We ran r2SCAN on cleavage fracture along a (111) sheet of H_i defects in elemental silicon (Si) (space group Fd-3m) (1 H per primitive in-plane unit cell (planar density 7.8 × 10¹⁴ cm⁻²), electrically neutral cell, fracture plane between layers originally 2.36 Å apart) (remark: the guests' form in the crystal is probably only metastable; on a k-mesh that may miss the band edges) and found that its calculated band gap at a rigid opening of 0.25 Å is 0.00 eV, its calculated band gap at a rigid opening of 0.36 Å is 0.00 eV, its calculated band gap at a rigid opening of 0.45 Å is 0.00 eV, its calculated band gap at a rigid opening of 0.65 Å is 0.00 eV, its calculated band gap at a rigid opening of 0.9 Å is 0.00 eV and its calculated band gap at a rigid opening of 1.4 Å is 0.25 eV.

We ran HSE06 on r2SCAN geometries on AlN (space group P63mc) (wurtzite structure, in biaxial tension in (10-10), equal strains in the plane, free along its normal) (remark: on a coarse k-mesh that may miss the band edges) and found that its Eg at the highest stress reached with r2SCAN is 2.60 eV.